At the the bands' velocities (r2SCAN, with PBEsol's spin-orbit correction) level, La3PbN [Pm-3m] shows a r²SCAN intraband plasma frequency with spin-orbit coupling correction, if any of 3.99 eV.
At the the bands' velocities (r2SCAN, with PBEsol's spin-orbit correction) level, ScTaC [R-3m] (spin-orbit: if heavy) shows a r²SCAN intraband plasma frequency with spin-orbit coupling correction, if any of 3.34 eV.
At the the bands' velocities (r2SCAN, with PBEsol's spin-orbit correction) level, Ga3PtY [I4mm] shows a r²SCAN intraband plasma frequency with spin-orbit coupling correction, if any of 5.08 eV.
At the the bands' velocities (r2SCAN, with PBEsol's spin-orbit correction) level, GeSc5Te4 [I4/m] shows a r²SCAN intraband plasma frequency with spin-orbit coupling correction, if any of 3.31 eV.
According to the bands' velocities (r2SCAN, with PBEsol's spin-orbit correction), ReTa3 [Fm-3m] has a r²SCAN intraband plasma frequency with spin-orbit coupling correction, if any of 7.33 eV.
According to the bands' velocities (r2SCAN, with PBEsol's spin-orbit correction), Hf5NiSb3 [P6_3/mcm] has a r²SCAN intraband plasma frequency with spin-orbit coupling correction, if any of 2.99 eV.
At the the bands' velocities (r2SCAN, with PBEsol's spin-orbit correction) level, KHf4S8 [R-3m] shows a r²SCAN intraband plasma frequency with spin-orbit coupling correction, if any of 2.14 eV.
At the the bands' velocities (r2SCAN, with PBEsol's spin-orbit correction) level, SiTa2 [I4/mcm] shows a r²SCAN intraband plasma frequency with spin-orbit coupling correction, if any of 2.92 eV.